Within DFT (PBE), KLaO6Zr2 (space group Pmm2) is found to have a calculated band gap of 3.29 eV.